Simulation summary

SiMe3(NMe2) adsorbed on β-Si3N4(0001) with 6.0 Si-H and 6.0 NH per nm², molecular adsorption, coverage 0.67 nm⁻² by HSE06-D3//r2SCAN+rVV10 (remark: not checked against measurements) → adsorption energy, defined as E(adsorbate/surface) − E(surface) − E(free adsorbate) -0.69 eV
bare Cu(100), ordered monolayer of the amine C6H7N (R-NH2 → RNH2*, R = phenyl), 4.51 molecules per nm², 2 per cell by rev-vdW-DF2 (remark: not checked against measurements; not every molecule is bonded to the surface) → ΔE_rxn per molecule (vs uncoated surface + gas, negative if favourable) -0.90 eV, reaction energy per unit area relative to the uncoated surface and gas-phase molecules (negative = favorable) -4.1 eV/nm²
GaN (gallium nitride), Ca dopant on a Ga site paired with a Cd dopant on a Ga site, charge +1, spin 3/2, about C1 symmetry, nucleus: Cd with 4 N at 2.12 to 2.17 Å, part of the defect, 4.01 Å from the atom with the most spin by HSE06 (remark: a state with opposed spins is lower; the ground state is unsure) → net spin within the atom's Voronoi cell 0.061 electrons, Ns↑ − Ns↓ in the atom's PAW sphere -0.030 electrons, atomic p spin population ρp (PAW sphere) 0.036 electrons, d-orbital spin population in the atom's PAW sphere 0.069 electrons, f-orbital spin population in the atom's PAW sphere 0.006 electrons
missing O atom near the interface of a GeO₂ film on Ge(111), z = 3.0 Å into a-GeO₂ (z = 0 at interface 1), bonding neighbors: 2 Ge by HSE06 (remark: one site in one model; not converged with the cell's size; this method missed its lab check) → disproportionation energy U_eff for 2 D^q → D^(q+1) + D^(q−1), q = +1 -1.86 eV
N diffusion along the coincidence interface of Ir(111) with two sheets of graphene, matched at 13:16 surface cells, rotated by 13.9°, graphene strained by -0.5% and -0.5% by r2SCAN+rVV10 (remark: the same calculation in r2SCAN missed its lab check; an idealized interface) → Em of interstitial N along [1̄01] 0.96 eV, Em of interstitial N along [12̄1] 0.96 eV
(Ca, Mo)-codoped t-HfO₂ (P42/nmc) with dopants on 3.12% and 3.12% of cation sites, respectively, fully relaxed, single Hf₃₀CaMoO₆₄ SQS by HSE06 (remark: not checked against measurements; the tetragonal cell is distorted, and is tetragonal only on average) → mean high-frequency relative permittivity 4.44
bare Rh(111), surface Rh atom (bonded to 9 Rh, and to Mo of the adsorbate; level with the adsorbate-free surface's top heavy atom) beside intact adsorbed MoOCl4, coverage 1.01 per nm² by RPBE ΔSCF on r2SCAN+rVV10 geometries (remark: its lab check passed, but had no case like this; at best metastable, as a reacted form is lower) → EB(Rh 3d5/2) (EF = 0, calibrated to one experimental line) 306.59 eV, ΔEB(Rh 3d5/2) relative to the substrate line -0.63 eV
unsupported (0001) nanosheet of 7 cation layers taken from the wurtzite polymorph of AlN (P6_3mc), 2×2 supercell, 3 OH⁻ added on the face P points toward and 3 H⁺ on the opposite face, 1 substitutional In_Al per 33 Å² in the outermost cation layer of the face P points toward by one-shot HSE06 on r2SCAN+rVV10 orbitals and geometries (remark: not checked against measurements) → solution energy (taking up wurtzite InN and giving off wurtzite AlN) -0.450 eV per In
diamond(111), with one H on each top C atom, after adsorbing 13.7 H per nm², reaction 1/2 H2(g) → H(surface), 0.88 nm² cell by RPBE//r2SCAN+rVV10 (remark: r2SCAN+rVV10 missed its lab check on metals; a rebuilt layer, which a real surface needn't reach) → mean reaction energy between zero coverage and this coverage -0.16 eV, mean ΔE_rxn from 9.1 nm⁻² up to this coverage -1.09 eV
breaking of the Si–N bond by two molecules of aqueous HF in a Si(NH₂)F₂-NHSiH₃ cluster representing silicon nitride, 3 more waters included explicitly, 1 mol dm⁻³ etchant with its components already associated, proceeds associatively by ωB97M-V/C-PCM//B3LYP-D4 (remark: this method missed its lab check) → relative Gibbs energy of the post-reaction complex (25 °C, separated reactants as zero) -119.0 kJ mol⁻¹
non-crystalline GeSe₂, reaction Se-Se + H2 → Se-H + H-Se of one molecule with one Se-Se bond, at one 2.41 Å bond picked for a low transition state, with the attacked Se bonded to 1 Ge and 1 Se, and the leaving Se to 1 Se and 1 Ge at an angle of 96° to the bond by r2SCAN+rVV10 (remark: this method missed its lab check on reaction energies; a learned potential made the glass; other bonds change too) → net reaction energy E_rxn (reference: molecule in vacuum and empty glass matrix, negative values favorable) -0.02 eV
aqueous [Fe(C₄H₁₄N₃)(OH)(H₂O)₃]³⁺ ion, octahedral, sextet, ligand bound by 2 amine N, protonated at amine N; ligand, in any protonation state: diethylenetriamine by ωB97M-V/SMD//B3LYP-D4 with no outer waters → Fe IAO atomic charge 1.90 e, intrinsic atomic orbital charge on the diethylenetriamine ligand 1.27 e, hydroxide ligand IAO charge -0.54 e, mean IAO charge of the aqua ligands 0.13 e, partial charge on the most positive H atom from intrinsic atomic orbital analysis 0.449 e, atomic spin population of iron 4.32
a-InGaZnO₄ cooled at a rate of 3 × 10¹² K/s, O atom (bonded to 1 In, 1 Ga and 1 Zn; 2.51 Å from the defect) at an O vacancy holding two H (charge +2; as one H on metal and a hydroxyl; the missing O was bonded to 2 In and 2 Zn; nearest metals In at 2.1 Å, In at 2.1 Å, Zn at 2.2 Å, Zn at 2.5 Å and Ga at 3.4 Å) by LAK on r2SCAN geometries (remark: such values missed their lab check; a learned potential made the glass) → NQCC C_Q for ¹⁷O 4.21 MHz
TDMAHf on bare TaC (100), molecular adsorption, coverage 0.78 nm⁻² by r2SCAN+rVV10 → q_ads (Bader, net) -0.21 e, adsorbate-induced work-function shift, Δφ -0.81 eV
nitrogen substituting for oxygen near the interface of amorphous HfO₂ on amorphous InGaZn₄O₇, a-InGaZn₄O₇ side, 6.5 Å from interface 2, local coordination 1 Ga + 1 In + 2 Zn by HISS (remark: one site in one model; a metastable level in HSE06; includes a wider rearrangement of the stack; not converged with the cell's size; the same calculation in HSE06 missed its lab check) → ε(+1/0) − E_VBM, a-InGaZn₄O₇ 2.36 eV
Si (silicon), substitutional Se impurity paired with Ni in an interstitial position, total spin moment of 0 μB in the +2 charge state and 1 μB in the +1 charge state by DD-r2SCAN (remark: such values missed their lab check) → PL band width W(0 K) for electron capture by the +2 state 0.07 eV, free-to-bound emission linewidth at 0 K (hole capture in charge state +1) 0.07 eV
an extra S atom in amorphous Ta4N5, in one cell, at the highest saddle of the easiest endless path, with nearby atoms N 1.96, Ta 2.40, Ta 2.46, Ta 2.47, Ta 2.76 Å away, without zero-point energy by RPBE on rescaled r2SCAN geometries (remark: not checked against measurements; a most stable site has a host atom moved to another place, and a lower one may have been missed; for H in metallic glasses such barriers are mostly above the measured ones; a learned potential made the glass) → activation energy of the diffusion coefficient 3.45 eV
(101)-oriented α-cristobalite SiO₂ with a single-silanol surface concentration of 4.9 × 10¹⁴ cm⁻², surface O atom (bonded to Si, and to Ti of the adsorbate; 0.2 Å below the adsorbate-free surface's top heavy atom) beside the adsorbed product of the step O-Ti(C5Me5)(OMe)2* + O3 → O-Ti(OMe)2(C5Me5O3)* (earlier: Ti(C5Me5)(OMe)3 binds at O-H and loses OMe as MeOH), θ = 0.61 nm⁻² by r2SCAN+rVV10 (remark: the product may have lower forms) → r(O-Si) 1.62 Å, O(surface)-Ti(adsorbate) bond distance 1.82 Å
a-GaZnO (Ga:Zn = 1:5), Zn atom (bonded to 4 O at 1.87 to 2.34 Å), undefected host, quenched structure no. 3 by LAK on r2SCAN geometries (remark: such values missed their lab check; a learned potential made the glass) → ⁶⁷Zn quadrupolar coupling constant C_Q 38.0 MHz
a-GaZnO (Ga:Zn = 2:1), Zn atom (bonded to 4 O; 2.51 Å from the defect) at interstitial H (charge -1; as a hydroxyl; nearest metals Ga at 2.4 Å, Zn at 2.5 Å, Zn at 2.6 Å, Zn at 2.6 Å and Ga at 2.7 Å) by r2SCAN (remark: not checked against measurements; a learned potential made the glass; metals trap two of the electrons; includes a lasting rearrangement of the glass; without the cell's charged background, about 0.2 eV higher per unit of positive charge; with the core hole its sign may differ) → initial-state Zn 1s core-level shift (CLS) from the mean Zn binding energy in the defect-free film 0.21 eV, Zn 1s BE shift (initial state only, same atom, defective minus pristine) 0.25 eV
the product complex of the gas-phase protolysis WCl6 + (CH3)3CNH2 → W((CH3)3CNH)Cl5 + HCl, singlet by PBE0-D3(BJ)//ωB97X-D3(BJ) (remark: not checked against measurements) → 298 K enthalpy referenced to the isolated reactants 24.2 kJ mol⁻¹
HfZrO₄ (HZO) in Pc, N dopant on an O site paired with a Ta dopant on a Hf site, polar orthorhombic phase, Hf and Zr in alternate (001) planes, charge -1, spin 1/2, on the O site with 2 Hf and 2 Zr at a mean 2.19 Å, about C1 symmetry, nucleus: Zr with 7 O at 2.04 to 2.25 Å, 3.46 Å from the atom with the most spin by PBEsol on HSE06 geometries → net spin within the atom's Voronoi cell 0.027 electrons
Si at the Hf site near the interface of orthorhombic Hf₀.₅Zr₀.₅O₂(100) on a-SiO₂, 6.3 Å deep on the o-Hf₀.₅Zr₀.₅O₂ side of interface 1, site bound to 7 O by HISS (remark: one site in one model; the same calculation in HSE06 missed its lab check) → disproportionation energy U_eff for 2 D^q → D^(q+1) + D^(q−1), q = 0 4.34 eV, disproportionation energy U_eff for 2 D^q → D^(q+1) + D^(q−1), q = -1 -0.05 eV
AlAs (aluminum arsenide), Ti dopant on an Al site, total spin moment of 0 μB in the +1 charge state and 1 μB in the 0 charge state by HISS → offset ΔQ of the potential energy curve minima for charge states +1 and 0 1.50 amu^½ Å, maximum ionic displacement between the +1 and 0 charge states 0.07 Å